Computed values

## O-precovered Ru(0001) (0.25 ML, hcp sites, 2×2), surface Ru atom (bonded to 9 Ru, and to F of the adsorbate; 1.2 Å below the adsorbate-free surface's top heavy atom; one of 2 alike) beside intact adsorbed TiF4, surface coverage 0.99 nm⁻²
RPBE ΔSCF on r2SCAN+rVV10 geometries results
remark: its lab check passed, but had no case like this; a bond of the surface opens
core-level Ru 3d5/2 binding energy (from the Fermi level, calibrated to one measured line): 279.78 eV
core-level Ru 3d5/2 binding-energy shift (relative to the substrate's own line): -0.21 eV